First-principles data

Formula  Symmetry  System  Functional  Remark  Result
H3O⁺-promoted acid hydrolysis of the B–O bond of the BF2–OSi(OH)3 cluster in water (model of borosilicate glass)  -  associative alternative to the lowest reaction path identified, at 1 M etchant with 3 more explicit waters  ωB97M-V/SMD//B3LYP-D4  this method missed its lab check; probably too high, as the hydronium must stay beside the bond  Gibbs energy barrier at 25 °C (largest rise from the reactants or any minimum reached first) 49.3 kJ/mol
the reaction WBr5* + Al* → WBr4* + AlBr* on W(110)  -  -  r²SCAN+rVV10//rev-vdW-DF2  the same calculation in rev-vdW-DF2 missed its lab check; the saddle has no imaginary mode on a rigid slab; close to its periodic image, so may depend on the cell's size; a lower minimum lies just before the saddle; further bonds break past the saddle; the top lies below the separated reactants or products  activation barrier from the separately adsorbed reactants -0.13 eV
a-InGaZnO4 at a low density of 4.75 g/cm³  -  O atom (bonded to 2 Ga and 1 Zn; 2.90 Å from the defect) at an O vacancy holding one H (charge -1; as H on metal; the missing O was bonded to 2 In, 1 Ga and 1 Zn; nearest metals Ga at 1.7 Å, Zn at 2.6 Å, In at 2.6 Å, In at 3.0 Å and Zn at 3.4 Å)  DFT (r2SCAN)  such values missed their lab check; a learned potential made the glass; it may ionize in a larger cell; metals trap two of the electrons, and in HSE06 such forms are almost never as stable as charge +1; includes a lasting rearrangement of the glass  quadrupole coupling C_Q of ¹⁷O 5.29 MHz; field-gradient asymmetry η 0.55
wurtzite GaN alloyed with Sc at 8.33% of the cation sites  -  +2% biaxially strained (0001) film, disorder represented by a single Ga44Sc4N48 SQS, concerted polarization flip through the flat-layered hexagonal structure  DFT (PBEsol)  -  spontaneous polarization (half the charge switched along c) 122.2 μC/cm²
lone Ni adatom on an octahedrally coordinated (1T) HfS2 monolayer  -  -  HSE06//r²SCAN+rVV10  the same calculation in r2SCAN+rVV10 missed its lab check on barriers  hopping diffusion barrier in the easiest direction 0.914 eV
wurtzite CoO(0001) with 5.7 bridging OH per nm² (a model of cobalt's native oxide)  -  bis(ethylcyclopentadienyl)ruthenium adsorbed on a full inhibitor layer of acetylacetone (enol) (bound by Hacac + OH* → C5H7O2* + H2O; 2.8 per nm²), 1.40 nm² cell, gas at 10 Pa  transition-state theory on optB88-vdW//r²SCAN+rVV10  not checked against measurements; this method nearly closes the oxide's gap; with estimated vibrations  log10 of the equilibrium fractional coverage by the intact molecule, ignoring reactions (250 °C) -5.4
180-degree domain wall lying in (100) in ferroelectric Pca21 Zr0.75Hf0.25O2  -  with the tetragonal pattern kept and the polar layers in register, cations ordered with one Hf in each 12-atom cell  DFT (PBEsol)  not checked against measurements  wall energy 203.2 mJ/m²; barrier for the whole wall to move one step (with oxygen staying in its cation tetrahedron) 100.3 mJ/m²; change in polarization across the wall (with oxygen staying in its cation tetrahedron) 108.9 μC/cm²
aqueous cleavage of the Si-N bond of Si(NH2)2(OH)-NHSiH3 (a cluster model of silicon nitride) by water (helped by acetic acid)  -  explicit solvation by 3 further H2O, 1 mol dm⁻³ etchant, by an associative mechanism  PBE0-D3(BJ)/SMD//B3LYP-D4  this method missed its lab check; in ωB97M-V/SMD it lies below a neighboring minimum, so is no barrier from that side  Gibbs energy of the second transition state relative to the separated reactants (H transfer, 25 °C) -0.2 kJ/mol; Gibbs energy of the fifth transition state relative to the separated reactants (H transfer, 25 °C) -16.2 kJ/mol
bare Si0.5Ge0.5(100) in the p(2×2) buckled-dimer reconstruction  -  reaction GeCl4 → GeCl3* + Cl*, slab cell with a surface area of 1.22 nm²  HSE06-D3(BJ)//r²SCAN+rVV10  not checked against measurements; one random arrangement of the alloy  reaction energy (from the separated reactants to the adsorbed products, with the surface annealed) -3.26 eV
an N vacancy near the interface of pseudomorphic Al0.25Ga0.75N on GaN(0001)  -  6.2 Å into the GaN from interface 2, the N face, (000-1), of GaN against Al0.25Ga0.75N, at a site bonded to 4 Ga  hybrid DFT (HSE06)  one site in one model  net spin moment (charge state -1) 0.00 μB; shortest distance across the vacancy, Ga-Ga (charge state -1) 2.66 Å
acidic Ga–As hydrolysis (cluster: Ga(OH)2(H2O)-AsH2, model for: GaAs, etchant: aq. H3O⁺)  -  reactants plus 6 explicit H2O, etchant conc. 1 M, hydrolysis route  LC-ωPBE-D3(BJ)/SMD//B3LYP-D4  this method missed its lab check; the change with temperature is unreliable; the metal has fewer neighbors than in many solids, so may react far more easily than its film; the metal may hold too few waters; ωB97M-V's barriers on metals are below measured ones  log10 of the Eyring rate per bond in s⁻¹ (80 °C, 1 mol/L of etchant) 2.7; log10 of the Eyring rate per bond in s⁻¹ (160 °C, 1 mol/L of etchant) 4.1
cubic Ni-Al compound NiAl  Pm-3m  freestanding NW (wire axis ∥ [100], D = 0.56 nm), 6 atoms/cell, cell formula Al3Ni3, 300 K, I ∥ wire axis  RPBE on rescaled r²SCAN geometries  not checked against measurements; functionals differ widely on its moments; its moments gain little, and may vanish with more k-points  ballistic conductance (Fermi level shifted by -0.2 eV) 3.25 G₀; ballistic conductance (Fermi level shifted by -0.1 eV) 3.87 G₀; ballistic conductance (Fermi level shifted by +0.1 eV) 5.00 G₀; ballistic conductance (Fermi level shifted by +0.2 eV) 5.16 G₀
monoclinic HfO2 (-111), hydroxylated to 2.3 terminal and 2.3 bridging OH per nm², with 1.5 HF adsorbed per nm²  -  reaction HF(g) → HF(surface, split or whole), A = 1.31 nm² per surface cell  (RPA+rSE)@PBEsol//r²SCAN+rVV10  not checked against measurements; rSE may overbind here  mean reaction energy (from zero up to this coverage) -1.83 eV
hydroxylated (0001) surface of α-Al2O3 at a bridging OH coverage of 15.3 nm⁻²  -  band of the antisymmetric C-H stretch of CH3 bonded to O (one mode per cell) at the reacting site after the step O-H* + Hf(MeCp)2Me(OMe) → O-Hf(MeCp)2(OMe)* + CH4, A_cell = 1.4 nm²  DFT (PBEsol)  not checked against measurements; the product may have lower forms; rough, from few k-points  infrared intensity (per cell, summed over both in-plane directions) 31 km/mol
pristine p(2×2)-reconstructed Ge(100) with buckled dimers  -  surface Ge atom (bonded to 3 Ge, and to Zn of the adsorbate; 0.4 Å below the adsorbate-free surface's top heavy atom) beside reacted ZnEt2 (split into C2H5Zn (on Ge) and C2H5 (on Ge)), surface concentration Γ = 0.78 nm⁻²  r²SCAN+rVV10  other products may be lower  shortest bond length Ge-Ge 2.47 Å; longest bond length Ge-Ge 2.50 Å; bond length Ge-Zn (to the adsorbate) 2.36 Å
bare Mo(110)  -  H2O adsorbed on a full inhibitor layer of aniline (bound by aniline → C6H6N* + ½ H2; 2.6 per nm²), 1.54 nm² cell  transition-state theory on rev-vdW-DF2//r²SCAN+rVV10  r2SCAN+rVV10 missed its lab check on layers' densities and losses  Arrhenius activation energy of molecular desorption (250 °C) 0.13 eV; log10 of the rate constant of molecular desorption in s⁻¹ (150 °C) 12.2; log10 of the rate constant of molecular desorption in s⁻¹ (250 °C) 12.6; log10 of the rate constant of molecular desorption in s⁻¹ (350 °C) 12.8; log10 of the rate constant of molecular desorption in s⁻¹ (450 °C) 12.9
interstitial S inside the layer in free-standing monolayer MoS2 (2H) under 2% biaxial tension  -  -  hybrid DFT (HSE06)  -  most stable charge with Fermi level in mid gap 0.00 e; highest stable charge 1 e; lowest stable charge 0.00 e
P21/c monoclinic phase of Hf0.5Zr0.5O2 with Er dopants at 12.5% of cation sites and charge-neutralizing O vacancies at 3.12% of sites  -  unstressed, disorder represented by a single Hf14Zr14Er4O62 quasirandom cell  hybrid DFT (HSE06)  -  mean static permittivity (at fixed strain) 17.8; lowest principal static permittivity (at fixed strain) 15.6; middle principal static permittivity (at fixed strain) 18.1; highest principal static permittivity (at fixed strain) 19.7
β-Si3N4 (0001) surface with NH2 and NH densities of 6.0 and 6.0 nm⁻², respectively  -  reaction N-H* + BCl3 → N-BCl2* + HCl (first ligand exchange), lateral cell area of 1.50 nm²  transition-state theory on ωB97M-V//r²SCAN+rVV10 with a CCSD(T) cluster correction  r2SCAN+rVV10 missed its lab check on barriers; the saddle may be that of another motion  log10 of the rate constant of crossing the barrier in s⁻¹ (from the adsorbed state, 100 °C) -1.6; log10 of the rate constant of crossing the barrier in s⁻¹ (from the adsorbed state, 200 °C) 1.5; log10 of the rate constant of crossing the barrier in s⁻¹ (from the adsorbed state, 300 °C) 3.5; log10 of the rate constant of crossing the barrier in s⁻¹ (from the adsorbed state, 400 °C) 4.9
surface reaction SiH2N(C(CH3)(NCH3))(CH3)(ads) → SiHN(C(CH3)(NCH3))(CH3)(ads) + H(ads) on Ru(10-15)  -  -  rev-vdW-DF2  -  Si-H distance in the transition state (breaking bond) 2.04 Å; magnitude of the transition state's imaginary frequency (rigid slab) 404 cm-1; net Bader charge on the adsorbate in the transition state 0.04 e; zero-point correction to the forward barrier -0.06 eV
gas-phase dissociation VEtCl3 → VEtCl2 + Cl  -  -  ωB97M-V//ωB97X-D3(BJ)  not checked against measurements  bond dissociation energy at 0 K 3.17 eV
two Sc atoms substituting for Al, paired, at the 180° domain wall on (10-10) in wurtzite AlN  -  IDB* (zigzag) domain wall, defect charge 0, positions (0.333, 0.667, 0) and (-0.667, -0.333, 0) in units of the non-polar parent lattice vectors, 93 Å² of wall per defect  r²SCAN+rVV10  -  shortest bond of Sc (at its best place at the wall) 2.02 Å; Bader charge of Sc (at its best place at the wall) 1.87 e; shortest bond of Sc (in its preferred domain) 2.02 Å; Bader charge of Sc (in its preferred domain) 1.87 e
wurtzite Ga0.75Sc0.25N alloyed with Lu at 8.33% of the cation sites  -  fully relaxed, one Ga32Sc12Lu4N48 SQS, uniform switching through the layered hexagonal (P6_3/mmc) structure  r²SCAN+rVV10  this method missed its lab check; real films switch at far lower fields  intrinsic coercive field from the path's steepest slope (forward) 20.8 MV/cm; intrinsic coercive field from the path's steepest slope (backward) 20.0 MV/cm
adlayer of cod on Al-terminated θ-CuAl2(001)  -  1.46 nm² cell, cod: 1,5-cyclooctadiene  rev-vdW-DF2  not checked against measurements; a forced packing, past saturation  mean adsorption energy per adsorbate (negative if bound) (3.4 per nm²) -1.00 eV; mean adsorption energy per adsorbate (negative if bound) (5.5 per nm²) 2.01 eV
gas-phase reaction Te(OMe)2 → Te(OMe) + OMe  -  -  a collision-limit estimate on CCSD(T)//PBE0-D3(BJ)  not checked against measurements  log10 of an upper bound on the high-pressure rate constant in s⁻¹ (200 °C) -7.6; log10 of an upper bound on the high-pressure rate constant in s⁻¹ (300 °C) -3.0; log10 of an upper bound on the high-pressure rate constant in s⁻¹ (400 °C) 0.2
[SrF(OH)(H2O)6](aq)  -  snub disphenoid, spin singlet  B3LYP-D4/C-PCM with 12 explicit outer waters  -  mean bond length from Sr to F 2.498 Å; mean bond length from Sr to hydroxide 2.548 Å; mean bond length from Sr to water 2.707 Å; number of hydrogen bonds donated to the outer waters 13; number of hydrogen bonds accepted from the outer waters 8
polar orthorhombic (Pca21) HfO2 with Y on 6.25% of the cation sites and compensating vacancies on 1.56% of the O sites  -  (111) film at +1% biaxial strain, one quasi-random Hf30Y2O63 cell, single domain, axis 1 the long one and 3 along the polarization as counted from fluorite  r²SCAN+rVV10  not checked against measurements  piezoelectric constant d33,f of a clamped film (along its normal) -1.13 pm/V
non-crystalline Ga2O3  -  Ga atom (neighbours O at 1.90, 1.92, 1.93, 2.00, 2.00 and 2.21 Å; nearest metal Ga at 2.87 Å; 4.72 Å from the defect) at an O vacancy (charge +1; the missing O was bonded to 3 Ga; nearest metals Ga at 1.8 Å, Ga at 1.9 Å, Ga at 2.2 Å, Ga at 3.4 Å and Ga at 3.5 Å)  LAK on r²SCAN geometries  a learned potential made the glass; this form is never the stable one in HSE06  net s spin on the atom (in its PAW sphere) 0.002 electrons; net p spin on the atom (in its PAW sphere) 0.002 electrons; net d spin on the atom (in its PAW sphere) 0.001 electrons
gaseous NbMe⁺  -  quartet, cation of: methylniobium  ωB97X-D3(BJ)  -  Nb-C distance 2.044 Å
(Mg, Hf) co-doped layered hexagonal Al0.67Sc0.33N with 2.08% Mg and 2.08% Hf on the cation sites, layers held flat  -  unstressed, disorder represented by a single Al30Sc16HfMgN48 quasirandom cell  HSE06 on r²SCAN+rVV10 geometries  not checked against measurements  energy relative to the wurtzite phase 61.1 meV per formula unit
parallel-aligned van der Waals bilayer of PtS2 atop GaS undergoing the AbbA BcA to AbbA CaB sliding transition  -  stacking listed bottom to top, anions in uppercase, layers strained to a common in-plane lattice constant  optB86b-vdW  not checked against measurements; sensitive to the choice of valence shells  interlayer binding energy (in AbbA BcA stacking) 20.78 meV/Å²; sliding barrier (out of AbbA BcA stacking) 19.25 meV per unit cell; sliding barrier per area (out of AbbA BcA stacking) 1.746 meV/Å²; sliding barrier (out of AbbA CaB stacking) 15.68 meV per unit cell; peak interlayer shear stress (out of AbbA BcA stacking) 426 MPa
the aqueous equilibrium [Ga(H2O)6]³⁺ + C7H3NO4²⁻ ⇌ [Ga(C7H3NO4)(H2O)3]⁺ + 3 H2O  -  ligand, in any protonation state: dipicolinate  PBE0-D3(BJ)/SMD//B3LYP-D4 with 12 explicit outer waters  the same calculation in ωB97M-V/SMD missed its lab check; the method's mean absolute error on like measurements is 2.2 log units; a structure keeps a stray imaginary mode  log10 of the binding constant at 25 °C 16.8